First-principles data

Crystal; Space group; expt.; Theory; Result
CaYAlO4; I4mm; -; r²SCAN; energy of formation -3.50 eV per atom
Bi12GeO20; I23; bulk modulus = 63.3 GPa; r²SCAN; bulk modulus 62 GPa